Simulation summary

crystal, case, method, remark, result
single substitutional Sc impurity in the surface plane of Pd(100), -, rev-vdW-DF2, -, Sc z-coordinate relative to the top atoms of the clean slab (positive towards vacuum) 0.05 Å; off-center displacement of Sc 0.05 Å; minimum Sc–Pd interatomic distance 2.74 Å; q_Bader(Sc) 1.50 e; maximum displacement of the host atoms 0.05 Å
one Sc atom filling a single Ni vacancy 1.7 Å beneath the Ni/Si-terminated (111) facet of NiSi, "axes b < a < c, Sc relaxes off the site", rev-vdW-DF2, "a host atom moved far off its site; metastable, as a structure with a displaced host atom lies lower", Sc z-coordinate relative to the top atoms of the clean slab (positive towards vacuum) -0.89 Å; off-center displacement of Sc 0.94 Å; minimum Sc–Ni interatomic distance 2.47 Å; minimum Sc–Si interatomic distance 2.63 Å; q_Bader(Sc) 1.38 e; maximum displacement of the host atoms 1.35 Å